SrPdSb in P63/mmc by r²SCAN → near-Fermi-level density of states (DOS, window half-width ≈ 0.2 eV) 0.823 states/eV per atom, G_Hill 20.94 GPa, polycrystalline Young's modulus (Hill) 56.22 GPa, elastic stiffness coefficient c11 113.1 GPa, elastic stiffness coefficient c12 83.60 GPa, elastic stiffness coefficient c13 31.98 GPa
CdCoFe in P3m1 by r²SCAN → near-Fermi-level density of states (DOS, window half-width ≈ 0.2 eV) 0.853 states/eV per atom, spin polarization near EF -64.49 %, largest local spin magnetic moment μ_spin 2.923 Bohr magnetons
C5Si3TiV in P3m1 by DFT-LDA → near-Fermi-level density of states (DOS, window half-width ≈ 0.2 eV) 0.354 states/eV per atom
Al2Mo2V3 in C2/m, same cell size and shape as Hf2V3Mo2 by r²SCAN → near-Fermi-level density of states (DOS, window half-width ≈ 0.2 eV) 0.733 states/eV per atom
Pt2PuSi2 in P4/nmm by HSE (remark: not the ground state) → near-Fermi-level density of states (DOS, window half-width ≈ 0.2 eV) 0.373 states/eV per atom, spin polarization near EF -2.16 %, largest local spin magnetic moment μ_spin 4.929 Bohr magnetons
C2Hf4InSb in P-6m2, pressure: 5 GPa by r²SCAN (remark: doubtful: the average over energy may be far from the value at the Fermi level itself, and can even change the other way) → near-Fermi-level density of states (DOS, window half-width ≈ 0.2 eV) 0.315 states/eV per atom
Si2Ti2Zr in P4/mbm, under uniaxial strain of -3% in the [001] direction by OFR2 → near-Fermi-level density of states (DOS, window half-width ≈ 0.2 eV) 0.765 states/eV per atom
K2N2Cl in C2/m, +2.25% uniaxial strain along [100] by SCAN → near-Fermi-level density of states (DOS, window half-width ≈ 0.2 eV) 0.536 states/eV per atom
AuTi3 in P4/mmm by OFR2 → near-Fermi-level density of states (DOS, window half-width ≈ 0.2 eV) 1.046 states/eV per atom, mean Fermi velocity ⟨vF⟩ 1.883 10⁵ m/s
AsNpSe in P4/nmm by GGA-PBEsol → near-Fermi-level density of states (DOS, window half-width ≈ 0.2 eV) 2.035 states/eV per atom, spin polarization near EF 91.11 %, largest local spin magnetic moment μ_spin 3.573 Bohr magnetons
Mo2IrO6 in P-3m1, at 7.5 GPa by r²SCAN (remark: not the ground state) → near-Fermi-level density of states (DOS, window half-width ≈ 0.2 eV) 0.168 states/eV per atom, spin polarization near EF -13.97 %, largest local spin magnetic moment μ_spin 1.388 Bohr magnetons
PdUZn4 in F-43m by GGA-PBEsol → near-Fermi-level density of states (DOS, window half-width ≈ 0.2 eV) 1.538 states/eV per atom, spin polarization near EF 60.09 %, largest local spin magnetic moment μ_spin 2.498 Bohr magnetons
AsBa2Cu2P in P-6m2, biaxially strained by -1.5% in the (10-10) plane by GGA-PBEsol → near-Fermi-level density of states (DOS, window half-width ≈ 0.2 eV) 0.144 states/eV per atom, elastic strain energy 4.297 meV atom⁻¹, average in-plane normal stress (+ tensile, − compressive) -1.959 GPa
HfIn2Rh4Si in P4/mmm, biaxially strained by +1% in the (001) plane by r²SCAN → near-Fermi-level density of states (DOS, window half-width ≈ 0.2 eV) 0.499 states/eV per atom, elastic strain energy 1.756 meV atom⁻¹, average in-plane normal stress (+ tensile, − compressive) 1.811 GPa
NiSe2 in C2/m by MVS → near-Fermi-level density of states (DOS, window half-width ≈ 0.2 eV) 0.568 states/eV per atom
FeCo5Zn2 in I4/mmm by BEEF-vdW → near-Fermi-level density of states (DOS, window half-width ≈ 0.2 eV) 0.843 states/eV per atom, spin polarization near EF -56.91 %, largest local spin magnetic moment μ_spin 2.692 Bohr magnetons